freestanding (010)-oriented ZrO2 thin film 6 cation layers thick, cut from the ferroelectric orthorhombic Pca2_1 phase, bare 1×2 slab, polar axis along c by r2SCAN+rVV10 (remark: the same calculation in HSE06 missed its lab check; the k-mesh can miss a band edge) -> E_vac − E_VBM(bulk) on the side with the higher vacuum level 8.35 eV, IP (bulk VBM, lower-vacuum-level side) 7.64 eV
t-Hf0.5Zr0.5O2 (001) slab in vacuum (P42/nmc, 8 cation layers), Miller indices referred to a 3.6 × 3.6 × 5.2 Å cell, alternating Hf and Zr planes, clean surface by one-shot HSE06 on r2SCAN+rVV10 orbitals and geometries (remark: not checked against measurements; the k-mesh can miss a band edge) -> IP (average of both sides) 8.39 eV, average electron affinity (EA) of the top and bottom surfaces 3.08 eV, computed band gap (counting any surface states) 5.31 eV